Calculated properties

the reaction IrCl(CO)3* → IrCl(CO)2* + CO* on Ir(111) precovered with 21.3 B per nm², 1.03 nm² cell by harmonic transition-state theory on RPBE//rev-vdW-DF2 (remark: the surface itself rearranges; an adsorbed state may be short-lived; the barrier may be too high, as the path starts above the reactants' lowest state; the search may have missed a lower arrangement of the layer; may be too fast, as any rise to the separated fragments isn't counted) -> log10 of the forward rate constant in s⁻¹ (200 °C) 10.0, log10 of the forward rate constant in s⁻¹ (300 °C) 11.0, log10 of the forward rate constant in s⁻¹ (400 °C) 11.8
zincblende SiGe, interstitial vanadium atom, an ordered alloy, charge +2, spin 3/2, about Td symmetry, nucleus: Ge with 4 Si at 2.40 to 2.46 Å and 1 V at 2.82 Å, 2.82 Å from the atom with the most spin, mean of 6 alike by DD-PBE0 on HSE06 geometries (remark: the isotropic part lacks core polarization) -> isotropic ⁷³Ge hyperfine coupling a -0.05 MHz, axial ⁷³Ge hyperfine coupling b (A∥ = a + 2b) -1.38 MHz
amorphous In-Ga oxide (In:Ga = 2:1), O atom (bonded to 1 In and 2 Ga; 2.76 Å from the defect) at an O vacancy holding one H (charge +1; as H on metal; the missing O was bonded to 2 In and 1 Ga; nearest metals Ga at 1.9 Å, In at 2.1 Å, In at 2.7 Å, In at 3.3 Å and In at 3.5 Å) by DFT (r2SCAN) (remark: such values missed their lab check; a learned potential made the glass) -> quadrupole coupling C_Q of ¹⁷O 5.78 MHz, field-gradient asymmetry η 0.13
initially adsorbate-free Ru(0001) slab with O added at an areal density of 7.9 nm⁻², recoil ejection of Ru from the surface, kick along the outward normal to Ru, 9 Ru-Ru and 2 Ru-O bonds to the surface, 1.16 Å below the highest atom, 0.76 nm² cell at 0 K, one trajectory at 11.2 eV recoil by r²SCAN molecular dynamics -> kinetic energy of the Ru along the normal (at 118.82 fs) 1.34 eV, kinetic energy of the Ru along the normal (at 154.82 fs) 0.63 eV, kinetic energy of the Ru along the normal (at 208.81 fs) 0.36 eV
layer of atomic H on the Cu(100) surface, H areal density 15.4 atoms nm⁻² by r²SCAN+rVV10 on rescaled rev-vdW-DF2 geometries (remark: the same calculation in rev-vdW-DF2 missed its lab check on pure metals) -> mean adsorption energy per H atom (H taken from gaseous ½ H2, negative if exothermic) -0.15 eV
the reaction cyclo[CCCHCH2CHCCHCH]* → CCHCH2CHCCHCHC* on Pt(111) by harmonic transition-state theory on r²SCAN+rVV10//rev-vdW-DF2 (remark: the same calculation in rev-vdW-DF2 missed its lab check on barriers) -> log10 of the forward rate constant in s⁻¹ (200 °C) 2.8, log10 of the forward rate constant in s⁻¹ (300 °C) 4.7, log10 of the forward rate constant in s⁻¹ (400 °C) 6.0, log10 of the backward rate constant in s⁻¹ (300 °C) -2.9
B/P co-doped amorphous silica (3 B and 2 P per 14 Si, Si28B6P4O75 supercell), reaction P-O + CH3OH → P-OCH3 + H-O of one molecule with one P-O bond, one bond selected for low product energy, r = 1.57 Å, CN(attacked P) = 4 O, CN(leaving O) = 1 P + 1 Si, angle at the leaving atom 151° by PBE0-D3(BJ) on r²SCAN+rVV10 geometries (remark: the same calculation in r2SCAN+rVV10 missed its lab check on reaction energies; the glass is a bond-switching model) -> reaction energy (from the free gas and the empty glass, negative if favourable) -0.69 eV
a-InZnO (In:Zn = 1:2), O atom (bonded to 3 In and 1 Zn; 3.67 Å from the defect) at an O vacancy (charge 0; the missing O was bonded to 2 In and 2 Zn; nearest metals In at 1.7 Å, Zn at 2.1 Å, Zn at 2.4 Å, In at 2.6 Å and Zn at 3.2 Å) by DFT (r2SCAN) (remark: not checked against measurements; a learned potential made the glass; it may ionize in a larger cell; with the core hole its sign may differ) -> initial-state O 1s binding-energy shift (relative to its element's mean in the defect-free film) -0.17 eV, initial-state O 1s binding-energy shift (relative to the same atom without the defect) -0.16 eV
OH-terminated m-HfO2(001) (7.6 bridging OH nm⁻²), surface Hf atom (bonded to 6 O, and to O of the adsorbate; 1.1 Å below the adsorbate-free surface's top heavy atom) beside the adsorbed product of the step O-H* + Ti(OiPr)4 → O-Ti(OiPr)3* + iPrOH, surface coverage 0.95 nm⁻² by HSE06 ΔSCF on r²SCAN+rVV10 geometries (remark: its lab check passed, but had no case like this; the product may have lower forms; less sure for a transition metal in a compound) -> core-level Hf 4f7/2 binding-energy shift (relative to the substrate's own line) -0.12 eV
gaseous Ni(CO)(PMe3), name: carbonyl(trimethylphosphine)nickel by G0W0@ωB97X-D3(BJ)//ωB97X-D3(BJ) (remark: not checked against measurements) -> binding energy of occupied level 1 (counted from the highest, with levels of like energy grouped) 6.1 eV, binding energy of occupied level 2 (counted from the highest, with levels of like energy grouped) 6.3 eV, binding energy of occupied level 3 (counted from the highest, with levels of like energy grouped) 6.8 eV, binding energy of occupied level 4 (counted from the highest, with levels of like energy grouped) 10.1 eV, binding energy of occupied level 5 (counted from the highest, with levels of like energy grouped) 12.4 eV, binding energy of occupied level 6 (counted from the highest, with levels of like energy grouped) 14.2 eV
short-circuited Pt(111)/Hf0.5Zr0.5O2(111)/Pt(111) capacitor with the film in the ferroelectric Pca2_1 phase, 6 cation planes thick, ordered alloy, fcc Pt strained to fit the film, abrupt single-domain model, polarization counted from cubic fluorite, with 1/2 O removed and 1/2 N added for each outermost cation at its top interface, polarized toward the top interface, at the interface that the polarization points away from by r²SCAN+rVV10 (remark: not checked against measurements; an electrode reconstructed) -> distance from the film's outermost cations to the electrode's first plane 3.01 Å, buckling of the electrode's first plane 0.16 Å, Bader charge of the nearer half of the electrode 0.31 e/nm², mean Bader charge of the film's outermost O -1.21 e, greatest height of the film's O beyond its outermost cations 1.08 Å
HfB2 in No. 191, interstitial vanadium atom by DFT (r2SCAN) (remark: not checked against measurements; may not be converged with the cell's size; it pushes an atom of B off its site) -> solution energy (against bulk V) 10.99 eV